Computed values

A neutral Mg antisite on the Zn site (Mg_{Zn}) (site 1 of 5) in Zn₅MgO₆ in P3m1, #156 (relative to the pure elements, supercell of 36 atoms) was studied in MACE-MPA-0 (machine-learned potential), where its formation enthalpy equals -2.4 eV. Within PBEsol, SnC3Si8 in C222 is found to have a formation energy of 0.3 eV atom⁻¹. the Bi₂Ni (001) surface in C2/m, #12 (21.8 Å thin film) was studied in PBEsol, where its density of states within about 0.2 eV of the Fermi energy equals 0.523 states/eV per atom. Within PBE, a Cl atom occupying a S lattice site (Cl_{S}) in nickel subsulfide in R32, #155 (7.14% Cl-doped, under -3% (0001) epitaxial strain) is found to have a density of states within about 0.4 eV of the Fermi energy of 0.533 states/eV per atom.